DFT results

According to PBE+U, Hg4CrGaO7 (P63/mmc, No. 194) has an atomic volume of 15 Å^3/atom.
At the PET-OMAD-S (machine-learned potential) level, Si8C7Ge (Pm, No. 6) shows an atomic volume of 11 Å^3/atom.
At the Stillinger-Weber (force field) level, Cd2HgS3 (P3m1, No. 156) ((0001)-plane biaxial strain: -1%) shows an atomic volume of 25 Å^3/atom.
According to PBEsol, barium dicarbide (P6/mmm, No. 191) has an atomic volume of 12 Å^3/atom.
According to PBEsol+U, stannite Cu2CdGeSe4 (I-42m) (-1.2% biaxial strain in the (001) plane) has an atomic volume of 22 Å^3/atom.
According to PBEsol, AlGaO3 (R3c, No. 161) has an atomic volume of 9 Å^3/atom.
At the PBE+D3(BJ) level, aluminum monophosphide (R-3m, No. 166) shows an atomic volume of 21 Å^3/atom.
According to PET-OMAD-S+D3(BJ) (machine-learned potential), 2H-gallium(III) antimonide ((0001)-plane biaxial strain: +1%) has an atomic volume of 28 Å^3/atom.
At the PET-MAD-S 1.6 (machine-learned potential) level, TiRuIrAl (P4mm, No. 99) shows an atomic volume of 14 Å^3/atom.
According to r2SCAN+D4, CsGaOSe (Pmm2, No. 25) has an atomic volume of 25 Å^3/atom.
According to PET-OMat-S (machine-learned potential), Fe4SbAs (P4mm) (-1.2% biaxial strain in the (110) plane) has an atomic volume of 14 Å^3/atom.
According to PBEsol, WSnS4 (Cmmm, No. 65) (3 GPa) has an atomic volume of 20 Å^3/atom.